crystal	space group	method	remark	ΔEf [eV/atom]
ZrScGe₄	Amm2, No. 38	DFT-LDA	doubtful: it includes the strain energy of another functional's geometry	-0.7